DFT results

## Hf3SSe2Te3 (P3m1), neutral Se vacancy (site 1 of 2), 36-atom cell, from the pure elements
r2SCAN+D3(BJ) results
E_form: 4.6 eV

## Sc2AlN3 (C2/m), (001) surface, 17.7 Å film
LAK results
ionization energy: 3.8 eV

## Ge2ScSbTe5 (Cm, no. 8), (010)-oriented surface, t_film = 11.9 Å
PBE results
E_vac − E_CBM: 3.9 eV

## La2LuScO6 (P3m1, no. 156)
PBEsol results
atomic volume: 14 Å3/atom